HSE06 gives ordered CaGe2As0.5P1.5 (space group Pm) (remark: doubtful: it includes the strain energy of another functional's geometry) an energy of mixing from CaGe2P2 and CaGe2As2 in the R-3m structure of 3.323 meV/atom.